Calculated properties

reaction Ru(PhEt)(chd)* → Ru(cyclo[C(CHCH3)CHCHCHCHCH])(chd)* + H* on Ru(0001) precovered with 7.5 O per nm², 1.59 nm² cell, PhEt: ethylbenzene, chd: 1,3-cyclohexadiene; rev-vdW-DF2; C-H distance in the transition state (breaking bond): 1.49 Å; magnitude of the transition state's imaginary frequency (rigid slab): 851 cm-1; net Bader charge on the adsorbate in the transition state: 0.14 e; zero-point correction to the forward barrier: -0.11 eV